Simulation summary

Cr4AgZnSe8 in F-43m / PBEsol+DMFT / largest lasting moment of a d shell in the paramagnet 3.230 μB / largest instantaneous moment of a d shell 3.449 μB
CsGeBiBr$_{6}$ in P312, No. 149, Sb$_{\mathrm{Bi}}$ center, 16.7% Sb / DFT (r2SCAN) / calculated widest gap near the Fermi level 3.046 eV / calculated gap between filled and empty levels 3.046 eV
(101) CuCsF$_{3}$ surface in P4/mbm, No. 127, 8.4 Å film / r2SCAN+D3(BJ) / largest spin moment on one atom 0.770 μB
(010) RbC surface in Pnma, No. 62, 9.4 Å film / hybrid DFT (HSE06) / ionization potential 3.7 eV
Ir$_{2}$MoMg in P4/mmm, No. 123, Ru$_{\mathrm{Ir}}$ center, 1 in 16 / r2SCAN+SOC (remark: doubtful: it includes the strain energy of another functional's geometry) / substitution energy 0.8 eV
Sc2Se3 in R-3c / DFT (r2SCAN) / mean electron mass 1.08 electron masses
wolframite-type ScTaO4 in P2/c / GW (G0W0@r2SCAN) / calculated band gap 6.1 eV
Fe3Ir13 in Amm2, neutral Ir vacancy (site 2 of 7), 32-atom cell / r2SCAN+rVV10 (remark: doubtful) / net spin moment of the cell 19.28 μB